First-principles data

hybrid DFT (HSE06) predicts that interstitial Ru in Al2SbAs [P-4m2] (an ordered alloy, with the pure elements as reservoirs) (remark: a lower state may be missing; a hybrid suits this metal reservoir poorly; not checked against measurements) has a formation energy (E_F = E_g/2) of 1.32 eV, a favoured charge state with the Fermi energy at the middle of the band gap of 1 e, a formation energy at the VBM for charge state +2 of 0.52 eV, a formation energy at the VBM for charge state +1 of 0.65 eV and a formation energy at the VBM for charge state 0 of 1.42 eV.
DFT (LDA) gives the 8-formula-unit PbTiO3 perovskite supercell with 4 Zr substituted for Ti (one SQS supercell, zero stress, Cc symmetry, a_pc ≤ b_pc ≤ c_pc) (remark: not checked against measurements) a unit cell parameter a of 3.982 Å, a cell length b of 4.031 Å, a cell length c of 4.031 Å, a V_cell/Z of 64.70 Å³, an average bond angle at the anions bridging octahedra of 162.3 ° and a maximum absolute deviation of the lattice angles α, β, γ from 90° of 0.3 °.
one-shot HSE06 on r²SCAN+rVV10 orbitals and geometries gives a free-standing (001) film of 2 cation layers cut from polar orthorhombic (Pca21) ZrO2 (polar axis c, 1×2 cell, with 1 × (O²⁻ added on the positive face and O²⁻ taken off on the negative face) per 53 Å² cell, faces named by its polarization as cut) (remark: not checked against measurements; the film left that phase as it relaxed, and what it became depends on the search; rough, as the bare film leaves this phase) a reaction energy per pair of charges placed on the surfaces, relative to the clean slab (negative if favourable) of -0.925 eV.
PBEsol + Landauer transport predicts that Zn in the Σ11 (332) symmetric grain boundary with a [1-10] tilt axis in bcc Mo (occupying Mo lattice sites, 4.3 solutes per nm²) (remark: the same calculation in r2SCAN missed its lab check on pure metals' clean boundaries; may not be converged) has an added area-specific resistance vs. the undoped boundary of -0.072 fΩ m², a specific resistance (resistance × area) of 0.813 fΩ m², a R̄ of 50.3 % and a ballistic Landauer conductance per unit area of 0.6191 ×10¹⁵ S/m².
DFT (PBEsol) predicts that the band of the C-H stretch of CH3 bonded to N (the higher in wavenumber of 2 such; 2 modes per cell) at the reacting site after the step SiMe3(NMe2) → SiMe3* + NMe2* on clean (100) face of germanium with p(2×2)-ordered buckled dimers (cell covering 1.3 square nanometres) (remark: the product may have lower forms) has a mean bond length ⟨r⟩ of the stretching bonds of 1.109 Å.
DFT (r2SCAN) gives Mo_i diffusion in zircon (ZrSiO4) (path: the lowest for long-range travel along one line, charge +2) (remark: the supercell may bias an open shell's anisotropy; not checked against measurements) a migration barrier at a hydrostatic volumetric strain of -1.5% of 1.143 eV, a migration barrier at a hydrostatic volumetric strain of +1.5% of 1.021 eV, an activation energy for migration under -2% biaxial strain in the (001) plane of 1.345 eV, an activation energy for migration under +2% biaxial strain in the (001) plane of 0.804 eV, an activation energy for migration in the most favorable orientation, uniaxially stressed along [100] to -1% strain of 1.198 eV and an activation energy for migration in the most favorable orientation, uniaxially stressed along [100] to +1% strain of 1.065 eV.
r²SCAN+rVV10 gives the reaction O-SnBr3* + H2O → O-SnBr2(OH)* + HBr (co-reactant's ligand exchange; following O-H* + SnBr4 → O-SnBr3* + HBr; the grafted Sn is bonded to one O and two OH of the surface) on (010)-oriented β-Ga2O3 with a hydroxylated surface, 5.8 terminal and 5.8 bridge-bonded OH per nm² (cell cross-section 1.37 nm² parallel to the surface) (remark: the saddle covers only part of the step) a ZPE contribution to the surface reaction barrier E_a, referenced to the adsorbed reactant of -0.06 eV and a ZPE(TS) − ZPE(separated reactants) of 0.09 eV.
hybrid DFT (HSE06) gives a Ni interstitial defect in Dy2O3 [Ia-3] (remark: a lower state may be missing; this method missed its lab check on levels) a zero-phonon line for hole capture in charge state +1 of 2.75 eV, a reorganization energy for hole capture by the q = +1 defect of 1.70 eV, a photoluminescence peak energy for radiative recombination of a valence-band hole with the defect in charge state +1 of 1.05 eV and a full width at half maximum of the emission band at room temperature for hole capture at charge +1 of 0.77 eV.
hybrid DFT (HSE06) gives a Si vacancy near the interface of a HfO2/SiO2 stack on Si(110) (at a depth of 2.8 Å in the Si from interface 1, between its upper (110) surface and SiO2, site bound to 4 Si) (remark: one site in one model; one charge is only metastable; this method missed its lab check; includes rebonding) a configuration-coordinate difference ΔQ between the 0 and -2 charge states of 19.3 amu^½ Å.
r²SCAN+rVV10 predicts that the reaction SiH2Cl2(g) → SiH2Cl* + Cl* (dissociative adsorption; SiH2Cl goes to the N atom and Cl to the Al atom) at two bonded surface atoms (bare Al and bare N) on bare (11-20) face of AlN (calculated in a cell of 1.07 square nanometers) (remark: this method missed its lab check on barriers; no saddle was found; the barrier from the intact adsorbed state is unknown) has an activation barrier from the start of the path of 0.00 eV.
DFT (r2SCAN) gives the Mo vacancy on the Mo/Si-terminated (110) surface of C11b MoSi2 (unreconstructed surface) (remark: this method missed its lab check on pure metals' adatoms; a lower path may exist; uses lower magnetic states in which it wasn't relaxed; this ideal face wouldn't be stable in equilibrium) an activation energy for migration along [-110] of 2.21 eV and an E_m (⊥ [-110]) of 2.43 eV.
hybrid DFT (HSE06) predicts that a Ni dopant on a Mo site in 2H-MoTe2 (remark: this charge state isn't settled) has a nearest-neighbor Ni-Te distance (charge state -2) of 2.47 Å and an off-center distance of the Ni dopant, charge state -2 of 0.75 Å.
DD-r²SCAN gives a Fe dopant on a Ga site in GaAs (most favourable atomic arrangement for each defect charge) an algebraically smallest eigenvalue of P_ij, the elastic dipole tensor, in the -1 charge state with E_F at the valence-band edge (positive if the crystal expands) of -0.3 eV, an intermediate principal value of the elastic dipole tensor (positive = expansive) for charge state -1, Fermi level at the VBM of -0.3 eV and a highest elastic dipole principal value for the defect with charge -1, Fermi level at the top of the valence band (expansion positive) of 0.7 eV.
DFT (r2SCAN) predicts that a Zn atom (bonded to 4 O at 1.94 to 2.02 Å) in amorphous GaZnO_x (Ga/Zn = 1/1) (quenched sample no. 8, free of defects) (remark: such values missed their lab check; a learned potential made the glass) has a ⁶⁷Zn quadrupole coupling constant (C_Q) of -13.0 MHz and an asymmetry η_Q of the quadrupole coupling tensor of 0.66.
DD-PBE0 predicts that hydrogen interstitial defect in a-In-Ge-O, In/Ge = 5/1 (structure 1, 155 atoms per cell) (remark: a learned potential made the glass; the activation energy is too high, to judge by measurements on In-Ga-Zn oxides) has a migration energy for long-range transport measured from the global-minimum site, charge state +1 of 0.93 eV.
DD-PBE0 on HSE06 geometries predicts that an Ag dopant on a Hf site in HfZrO4 [Pc] (polar orthorhombic phase, Hf and Zr in alternate (001) planes, charge +1, spin 1, about C1 symmetry, nucleus: Ag with 5 O at 1.98 to 2.52 Å, part of the defect, 2.52 Å from the atom with the most spin) (remark: a lower, rearranged state exists) has a spin-up minus spin-down electron count in the atom's Voronoi cell of 0.072 electrons.
DFT (r2SCAN) gives Sb_Si at the coincidence interface of tetragonal MoSi2(110) with elemental Ru(0001) (replacing one Si atom 3.4 Å from the interface, one solute per 1.24 nm², 7:19 commensurate surface cells, twist angle 4.2°, in-plane strains of 1.6% and 1.3% in Ru) (remark: not checked against measurements; an idealized interface, with no sites tried inside the Ru) a segregation energy from substitutional solution in the MoSi2 bulk (negative when the solute is bound) of -0.32 eV.
HSE06 on r²SCAN+rVV10 geometries predicts that La+Nb co-substituted HfO2 with the tetragonal P42/nmc structure (cation-site fractions: 6.25% La, 6.25% Nb) (epitaxial constraint: polar phase (001), biaxial strain 0%, orientation of lowest energy for this phase, 1 SQS, Hf28La2Nb2O64) (remark: not checked against measurements; the tetragonal cell is distorted, and is tetragonal only on average) has an E_HOMO − E_HOMO(polar Pca2_1 film), anion-aligned of -0.04 eV and a CBO with respect to the polar Pca21 film, aligned at the anions of 0.11 eV.
DFT (r2SCAN) gives a pair made of a Li dopant on a Zn site and a Zn-site vacancy in ZnSe (charge -1, Cs symmetry, local vibrational mode: the 2nd highest of 2) a harmonic frequency shift on replacing the defect's ⁷Li with ⁶Li of 27.2 1/cm.
HSE06 on r²SCAN geometries predicts that an O atom (bonded to 2 In and 1 Ga; 3.52 Å from the defect) at an O vacancy (charge +2; the missing O was bonded to 2 In and 1 Ga; nearest metals In at 2.3 Å, In at 2.4 Å, Ga at 3.3 Å, In at 3.4 Å and In at 3.6 Å) in amorphous InGaO_x (In/Ga = 1/1) (remark: such values missed their lab check; a learned potential made the glass) has a ¹⁷O quadrupole coupling C_Q (eQV_zz/h) of 5.08 MHz.
DFT (PBEsol) gives an isolated Sb adatom on Ti(0001) (remark: not checked against measurements; the program warned about an electronic state) an E_ad, free-atom reference (negative for exothermic adsorption) of -4.837 eV.
r²SCAN+rVV10 gives the ligand transfer F* + BCl3 → Cl* + BFCl2, which hands Cl to a top Mg atom (originally bonded to 5 F; already with 1 Cl in place of as many F) on MgF2(110) surface (simulation cell with a 1.58 nm² cross-section parallel to the surface) a zero-point energy contribution to the activation energy from the adsorbed state of 0.00 eV, a ΔZPE of the transition state relative to the separated reactants of 0.03 eV and a ZPE contribution to the adsorption energy of the unreacted adsorbed state of 0.03 eV.
HSE06-D3(BJ)//r²SCAN+rVV10 gives the etch step (*C)2CH2 → the surface without it + CH2(g) (CH2 leaving; once the site has reacted with 1 H2) on H-covered diamond(111) at 1 monolayer (H : top C = 1:1) (computational cell spanning 0.88 nm² in the surface plane) (remark: not checked against measurements; the path was followed in a higher electronic state) a reaction energy to the adsorbed final state, before desorption of 4.04 eV.
DD-RSH-CAM gives a P dopant on an O site in α-quartz SiO2 [P3221] (remark: the carriers may be the host's own; a charge may not be stable; the host's gap may be too wide; this method missed its lab check) a (4+/3+) transition level above the valence band of 2.69 eV and a (4+/3+) transition level below the conduction band of 8.28 eV.
DFT (PBEsol) gives the band of the antisymmetric Hf-O stretch of O bonded to three Hf and W (mixed with the Hf-F stretch of F bonded to Hf and W; one mode per cell) at the reacting site after the step O-H* + WF6 → O-WF5* + HF on hydroxylated (-111) face of monoclinic-phase HfO2 with singly coordinated OH at 2.3 nm⁻² and bridging OH at 2.3 nm⁻² (cell covering 1.3 square nanometres) (remark: such values missed their lab check in r2SCAN+rVV10; other bonds also changed, which the equation doesn't show; the product may have lower forms) a harmonic normal-mode frequency of 554 1/cm.
r²SCAN+rVV10 predicts that ZrO2:Ba (Pca2₁, 6.25% cation-site substitution, 3.12% of O sites vacant for charge balance) (epitaxial constraint: polar phase (001), biaxial strain 0%, orientation of lowest energy for this phase, 1 SQS, Zr30Ba2O62) has a V per cation of 34.55 Å³ and an average in-plane normal stress, (σ_1 + σ_2)/2, tension positive of 0.0 GPa.
PBEsol (partly with r²SCAN force constants) + T-matrix and Boltzmann transport predicts that a Fe dopant on a B site in c-BN (-2 charge state with 3 unpaired e⁻, excluding scattering by free carriers) (remark: the same calculation in r2SCAN missed its lab check on dopants that give free carriers; the defect's scattering is probably a little low; leaves out scattering by the defect's spin or reorientation; from a small supercell, whose images affect the defect strongly) has a lattice thermal conductivity at room temperature for a defect concentration of 1 × 10¹⁷ cm⁻³ of 864 W/(m·K), a phonon heat conductivity for 1 × 10¹⁸ defects per cubic centimetre at room temperature of 832 W/(m·K), a κ_ph (T = 300 K, n_def = 1 × 10¹⁹ cm⁻³) of 678 W/(m·K), a κ_ph (T = 300 K, N_def = 1 × 10²⁰ cm⁻³) of 330 W/(m·K) and a k_L (300 K, defect conc. 1e21 cm⁻³) of 103 W/(m·K).
r²SCAN+rVV10//rev-vdW-DF2 predicts that the decomposition of MoN(PF3)3* to Mo(PF3)3* + N* on the Mo/N-terminated (001) surface of β-Mo2N (remark: the same calculation in rev-vdW-DF2 missed its lab check; the program warned about an electronic state) has a forward barrier E_a,fwd, referenced to the adsorbed reactant of 0.15 eV.
r²SCAN+rVV10 on r²SCAN geometries gives one impact of a neutral 25 eV Ar atom on p(2×2)-reconstructed Si(100) (initially bare, buckled dimers) after an uptake of 10.2 Cl atoms nm⁻² (incidence along the surface normal, lateral distance 1.95 Å to the Cl atom 1.1 Å below the top and 1.75 Å to the Si atom 4.3 Å below the top, slab temperature 0 K) (remark: not checked against measurements; a longer run might end differently; one trajectory, not a mean) a permanent energy change of the relaxed substrate and any sputtered or scattered species at rest, referenced to the unbombarded substrate and free projectile of 0.91 eV.
DFT (r2SCAN) gives CoAl [Pm-3m] (in biaxial tension in (111), equal strains in the plane, free along its normal) (remark: run without spin, though a magnetic state lies lower at the highest stress) an energy relative to the unstrained crystal at 0.8% in-plane biaxial strain of 1.9 meV atom⁻¹, an energy relative to the unstrained crystal at 2% in-plane biaxial strain of 12.3 meV atom⁻¹, an energy relative to the unstrained crystal at 4% in-plane biaxial strain of 47.5 meV atom⁻¹, an energy relative to the unstrained crystal at 6% in-plane biaxial strain of 102.2 meV atom⁻¹, an energy relative to the unstrained crystal at 8% in-plane biaxial strain of 173.4 meV atom⁻¹ and an energy relative to the unstrained crystal at 10% in-plane biaxial strain of 258.1 meV atom⁻¹.
RPBE//rev-vdW-DF2 predicts that SiH(CH3)3* → SiH(CH3)2* + CH3* on Cu(111) (remark: a lower path, on which other bonds change too, may exist; only an estimate, as no saddle converged; the reactant is unbound in this method, so this means little) has a forward barrier E_a,fwd, referenced to the adsorbed reactant of 1.68 eV.
r²SCAN-D4/SMD//B3LYP-D4 predicts that the Si–O bond-breaking reaction of SiF3-OSn(OH)3 (a molecular model of tin silicate) with HF and H3O⁺ acting together in water (associative reaction path, 1 M etchant as a preformed complex, 3 added explicit waters) (remark: this method missed its lab check; includes the metal's uptake of water; the metal may hold too few waters; forms with a further bridge, which can be much lower, were left out) has a ΔG(separated reactants → adduct IM3) at 25 °C of -71.7 kJ mol⁻¹, a G_rel of TS4 (Si-O scission, H transfer, T = 25 °C, isolated reactants as zero) of -41.1 kJ mol⁻¹ and a ΔG(separated reactants → product complex) at 25 °C of -55.1 kJ mol⁻¹.